Computed values

| formula | space group | system | theory | density of states within about 0.2 eV of the Fermi energy [states/eV per atom] | ⟨v_F⟩ [10⁵ m/s] | E_strain [meV atom⁻¹] |
|---|---|---|---|---|---|---|
| PtAgCuAl | Pmmm | +2% (001) biaxial strain | DFT (PBEsol) | 0.387 | 6.710 | 6.939 |